Computed values

Cd2NiO4 in P4_122, (1 1 0) surface plane, without spin polarization / r²SCAN+U / γ_surf: 1.08 J m-2
Fe3Cu3Zn2 in P4/mmm, double counting: fixed, bands: r2scan, kelvin: 600 / r²SCAN+DMFT at 600 K with a fixed double counting / relative change in ρ at one-tenth of the assumed scattering rate: 15 % / DMFT power factor in the paramagnetic state at 600 K: 0.7 μW/(cm K²) / electronic thermal conductivity at 600 K from DMFT: 19.6 W/(m·K)
FeBe4Al in F-43m / DFT-LDA / formation enthalpy: -0.25 eV atom⁻¹
Rh3GaPb2 in P6/mmm / r2SCAN meta-GGA / G: 48 GPa / modulus of elasticity in tension: 128 GPa
BeAs2 in C2/c / HSE06 hybrid DFT / calculated energy gap: 1.01 eV
ZnGaON in P3m1, temperature: 300, grain: 20 / Boltzmann equation in r²SCAN / Tr(κ_L)/3 at 300 K from DFT (r2SCAN) and the Boltzmann transport equation: 70.28 W/(m·K) / minimum over directions of the lattice thermal conductivity κ_l at 300 K from r2SCAN Boltzmann transport: 61.27 W/(m·K) / r2SCAN Boltzmann-transport lattice thermal conductivity anisotropy (highest/lowest direction) at 300 K: 1.22 / average phonon broadening relative to mode frequency at 300 K from the BTE with the r2SCAN functional: 0.70 % / ratio of coherence conductivity κ_c to total lattice thermal conductivity κ_L at 300 K (BTE with the r2SCAN functional): 0.00 % / r2SCAN lattice thermal conductivity at 300 K for a grain size of 20 nm: 10.9 W/(m·K)
AgZnPS4 in I-4 / at 0 K, r²SCAN+rVV10 / maximum clamped Pockels coefficient r^S: 5.19 pm/V / constant-strain EO figure of merit n³r in the most favorable direction: 66.8 pm/V / maximum clamped EO figure of merit n³r/ε_r (ε_r in the field direction): 7.72 pm/V
TaVP4 in Pmc21 / Meep, on r²SCAN / extinction ratio of the wire grid at 365 nm: 42.6 dB / optical transmission through the wire-grid polarizer (WGP) at 365 nm: 61 %
BaSrHgSn in P4/nmm, temperature: 300, bands: hse06, carriers: holes, doping: 19 / perturbation theory (r²SCAN) / ε_∞ (AMSET input): 41.3
NiMo(BO3)2 in R-3, temperature: 300 / Boltzmann equation in r²SCAN+U / average frequency-normalised phonon broadening at 300 K from r2SCAN+U Boltzmann transport calculations: 0.91 % / off-diagonal share of the phonon thermal conductivity at 300 K in an r2SCAN+U BTE calculation: 1.32 %
tetragonal AgI / HSE06 with spin-orbit coupling / ΔE_g (smallest vertical gap minus band gap, HSE06 with SOC): 0.00 eV / spin–orbit lowering of the HSE06 gap E_g: 0.32 eV
CsYCd2Te4 in C2/m / r²SCAN+rVV10 / calculated smallest direct gap: 2.11 eV